Computed values

Compound & Case & Method & Remark & Result \\
\hline
tetragonal Ba3SiO5 (112) with a cubic GeTe (110) overlayer & - & r2SCAN+rVV10 with HSE06 band edges & - & valence band offset E_v(film) − E_v(substrate) 0.79 eV; conduction band offset E_c(film) − E_c(substrate) -3.87 eV \\
Ru2Si on top of Si (001), with Te segregation & - & r2SCAN meta-GGA & - & interface energy 0.12 J/m2 \\
cubic Nb3Sn (100) on top of rhombohedral Al2O3 (11-23) & - & r2SCAN+rVV10 & this method failed a lab check: work of separation & ideal work of separation (W_sep) 2.12 J/m2 \\
HfSi on top of Si (001), with Sb segregation & - & r2SCAN with HSE06 band edges & this method failed its lab check & electron Schottky barrier 0.34 eV; hole Schottky barrier 0.78 eV \\
orthorhombic TiP2S6 (100) on top of cubic Si (100) & - & r2SCAN+rVV10 & - & ideal work of separation (W_sep) 0.73 J/m2; smallest cross-interface atomic separation 2.17 Å; dipole-induced potential shift at the interface 0.41 eV \\
Zr3Y deposited on amorphous Al2O3 & - & r2SCAN with HSE06 band edges & a learned potential made the glass; doubtful & hole Schottky barrier 4.771 eV \\
cubic Cu3Au (111) on top of orthorhombic TiGe2 (010) & - & r2SCAN+rVV10 & - & ideal work of separation (W_sep) 2.45 J/m2; smallest cross-interface atomic separation 2.38 Å; work function of the film minus that of the substrate 0.52 eV \\
Cmcm ZrGe2(010) on I-42m Ag2ZnSnS4(001) & - & r2SCAN+rVV10 with HSE06 band edges & this method failed a lab check: a barrier's change between two metals on one substrate & electron Schottky barrier 0.04 eV; hole Schottky barrier 1.29 eV \\
Al (110)/monolayer SnS2 contact & - & r2SCAN+rVV10 with HSE06 band edges & the sheet didn't stay whole; this method failed a lab check: a barrier's change between two contacts, against spectra & electron Schottky barrier 1.244 eV; hole Schottky barrier 1.22 eV \\
CsCl-type NdZn (111) on top of hexagonal Ti2AlC (0001) & - & r2SCAN+rVV10 & - & ideal work of separation (W_sep) 3.01 J/m2; smallest cross-interface atomic separation 2.73 Å; work function of the film minus that of the substrate -1.21 eV \\
crystalline Au3W deposited on amorphous ZrO2, with 2 interfacial O atoms per nm² & - & r2SCAN meta-GGA & a learned potential made the glass & Φ_m of the separated electrode 5.525 eV; unrelaxed work of separation 2.298 J/m2 \\
tetragonal AlInAs2 (001) [zincblende (100)] with a chalcopyrite CuAlTe2 (001) overlayer, coincidence cell 4 & - & r2SCAN+rVV10 & not checked against measurements & valence band offset E_v(film) − E_v(substrate) 0.77 eV; conduction band offset E_c(film) − E_c(substrate) 1.20 eV \\
crystalline NbYC2 deposited on amorphous Al2O3, with 4.5 interfacial O atoms per nm² & - & r2SCAN meta-GGA & a learned potential made the glass; this method failed its lab check & effective work function of the metal on the dielectric 3.672 eV \\
Ti5Ge3 on top of c-BN (001) & - & r2SCAN meta-GGA & - & interface energy 2.84 J/m2 \\
film of Ni (001) on AlF3 (11−20) & - & r2SCAN+rVV10 & - & vertical distance across the interface 2.09 Å \\
Sb-doped MoSi2(110)/Si(001) interface (Sb on Si site) & 1.12 × 10¹⁴ atoms per square centimeter & HSE06 hybrid DFT & the reference site may not be converged; an idealized interface; the same calculation in r2SCAN failed its lab check & segregation energy relative to bulk silicon -1.03 eV; segregation energy E_seg from the MoSi2 interior -2.18 eV; ΔE for impurity transfer (bulk Si → bulk MoSi2) 1.16 eV \\
largely disordered Zr3Ni deposited on amorphous HfO2, with 2 interfacial O atoms per nm² & - & r2SCAN meta-GGA & a learned potential made the glass & Φ_m of the separated electrode 3.476 eV; unrelaxed work of separation 3.838 J/m2 \\
TiIr3 on top of ZnO (10-10) & - & r2SCAN meta-GGA & - & interface energy 1.29 J/m2 \\
hexagonal TaB2 (10-11) on top of tetragonal Ba3In2O6 (001) & - & r2SCAN+rVV10 & this method failed a lab check: work of separation & ideal work of separation (W_sep) 1.11 J/m2 \\
Zn0.3125Mg0.6875S0.875Se0.125/Zn0.1875Mg0.8125S0.5625Se0.4375 interface, pseudomorphic on MgS(001) & - & HSE06 + spin-orbit coupling & - & conduction band offset E_c(second layer) − E_c(first layer) 0.021 eV; valence band offset E_v(first layer) − E_v(second layer) -0.150 eV; calculated bandgap of the first layer 3.744 eV; calculated bandgap of the second layer 3.614 eV \\
film of NiAl (110) on Ni2B (112) & - & r2SCAN+rVV10 & - & separation work 3.57 J/m2; W_ad (capped at 2γ_metal) 3.57 J/m2; contact angle 38 degrees; vertical distance across the interface 1.56 Å \\
crystalline MoTiN2 deposited on amorphous HfSiO4, with 2 interfacial O atoms per nm² & - & r2SCAN with HSE06 band edges & a learned potential made the glass; doubtful & hole Schottky barrier 4.002 eV \\
R-3c NdAlO3(0001) on P63/mmc MoS2(0001) & - & r2SCAN+rVV10 & - & ideal work of separation (W_sep) 0.40 J/m2; smallest cross-interface atomic separation 2.92 Å; dipole-induced potential shift at the interface 0.15 eV \\
cubic ZrIr3 (100) on top of cubic MgS (100) & - & r2SCAN+rVV10 & this method failed a lab check: work of separation & ideal work of separation (W_sep) 1.98 J/m2 \\